Task: estimate the r²SCAN result for PtSn2 (Pnnm).
Answer: interband ε2 (3 eV) 18 and interband ε2 (5 eV) 6.4

Q: What does r²SCAN give for AgAu3Ca (Cmcm)?
A: The interband ε2 (3 eV) is 5.8 and the interband ε2 (5 eV) is 5.0.

Q: What does r²SCAN give for Ti6Ga2N (P4/mmm)?
A: The states at the Fermi level per eV per atom of its element (Ti 3d) is 1.05, the states at the Fermi level per eV per atom of its element (Ga 4s) is 0.011, the states at the Fermi level per eV per atom of its element (Ga 4p) is 0.21 and the states at the Fermi level per eV per atom of its element (N 2p) is 0.078.

Task: estimate the r2SCAN+rVV10 shifted to the HSE06 gap result for C24H16N2 (Cm).
Answer: onset of direct absorption at 1 per μm 3.73 eV, theoretical onset above band gap 0.02 eV, onset of direct absorption at 10 per μm 3.74 eV, direct absorption at 589 nm 0.00 per μm and efficiency of an ideal solar cell 0.5 μm thick by direct absorption 0.5 %

Q: What does r²SCAN give for Cu2NbPd4 (P1)?
A: The states at the Fermi level per eV per atom of its element (Nb 4d) is 1.40, the states at the Fermi level per eV per atom of its element (Pd 4d) is 0.26 and the states at the Fermi level per eV per atom of its element (Cu 3d) is 0.12.

Q: What does r2SCAN+rVV10 give for I6Li2NaNp (R3)?
A: The magnetic moment is 0.40 μB/atom.

Task: estimate the r²SCAN result for Co2Ir3 (R-3m).
Answer: mean Bader charge (Co) 0.42 e and mean Bader charge (Ir) -0.28 e

Task: estimate the r²SCAN result for Ag2Ca7Pt2 (Imm2).
Answer: unscreened plasma energy of free electrons 3.16 eV, least unscreened plasma energy over polarisations 3.09 eV, lowest plasmon 9.53 eV, plasmonic quality −ε1/ε2 at 633 nm 1.3, sunlight absorbed by an opaque piece 36 % and daylight through a 10 nm film 52 %

Task: estimate the r²SCAN result for CaLaPtGa (Amm2).
Answer: resistivity times mean free path along worst axis 28.9 ×10⁻¹⁶ Ω m²

Task: estimate the r²SCAN result for Nb2O15Sr4Ti3 (R-3m).
Answer: bulk modulus 194 GPa

Q: What does r2SCAN+rVV10 give for BaMnS2 (P4/nmm)?
A: The largest spin moment within a sphere is 4.00 μB.

Task: estimate the r²SCAN result for AcAsCuH (P3m1).
Answer: energy above hull 0.0 meV/atom, cohesive energy 4.12 eV/atom, density 8.43 g/cm³ and formation energy with spin-orbit coupling -0.959 eV/atom

Task: estimate the r2SCAN+rVV10 result for ordered ZrI0.5Cl2.5 (Amm2).
Answer: theoretical band gap 0.35 eV

Task: estimate the r²SCAN result for AuLaPtY (Amm2).
Answer: unscreened plasma energy of free electrons 4.34 eV, least unscreened plasma energy over polarisations 3.40 eV, lowest plasmon 5.49 eV, plasmonic quality −ε1/ε2 at 633 nm 0.27, sunlight absorbed by an opaque piece 43 % and daylight through a 10 nm film 43 %

Task: estimate the r²SCAN result for Ca5O15Ta4 (P-3c1).
Answer: mean Bader charge (Ca) 1.63 e, mean Bader charge (Ta) 2.99 e and mean Bader charge (O) -1.34 e

Q: What does r²SCAN give for CaCu2Ga5 (Immm)?
A: The interband ε2 (3 eV) is 13 and the interband ε2 (5 eV) is 5.2.

Q: What does r2SCAN+rVV10 give for C14H11DyN2O11 (P-1)?
A: The elastic constant (C44) is 8.4 GPa, the elastic constant (C55) is 12.6 GPa, the elastic constant (C66) is 18.6 GPa, the elastic constant (C14) is -5.0 GPa, the elastic constant (C15) is 0.6 GPa and the elastic constant (C16) is -8.9 GPa.

Q: What does r²SCAN give for As3Ca2Rh4Ti (P-4m2)?
A: The permittivity at 633 nm (ε1) is 2.3 and the permittivity at 633 nm (ε2) is 20.

Task: estimate the HSE result for Nb2NiSeS4 (Cmcm).
Answer: theoretical band gap 0.00 eV

Task: estimate the r²SCAN result for Rh7Sn (Fm-3m).
Answer: bulk modulus 252 GPa

Task: estimate the r²SCAN result for Zr6FeSe2 (P-62m).
Answer: electrons per atom (filled shells, Zr 4d) 3.2, band centre from the Fermi level (filled shells, Zr 4d) -1.86 eV, electrons per atom (filled shells, Fe 3d) 6.8, band centre from the Fermi level (filled shells, Fe 3d) -2.18 eV, electrons per atom (filled shells, Se 4p) 4.4 and band centre from the Fermi level (filled shells, Se 4p) -5.61 eV

Q: What does r²SCAN give for Cr2TiSe4 (C2/m)?
A: The plasma frequency is 0.66 eV, the rms Fermi velocity is 1.82 ×10⁵ m/s, the resistivity times mean free path is 225 ×10⁻¹⁶ Ω m², the lowest plasma frequency is 0.51 eV, the highest plasma frequency is 0.74 eV and the resistivity times mean free path along best axis is 178 ×10⁻¹⁶ Ω m².

Q: What does r2SCAN shifted to the HSE06 gap give for CaLi2S4Zr (P2/m)?
A: The refractive index at 589 nm (at 49° from a) is 2.52, the refractive index at 589 nm (at 29° from c) is 2.78 and the refractive index at 589 nm (along b) is 2.79.

Q: What does r²SCAN give for AsPSe2Y4 (P2/m)?
A: The theoretical band gap is 0.00 eV.